r²SCAN ΔSCF on r²SCAN+rVV10 geometries gives a surface As atom (bonded to 3 Ga, and to Al of the adsorbate; 0.2 Å below the adsorbate-free surface's top heavy atom) beside intact adsorbed AlEt3 on clean GaAs(110) surface (surface coverage 0.74 nm⁻²) (remark: its lab check passed, but had no case like this; partly dissociated, with a bond stretched by over 18%; its calibration, in a metal, may not carry over) an As 3d5/2 binding energy (referenced to the vacuum level of the adsorbate-free surface, calibrated to one measured line) of 45.92 eV.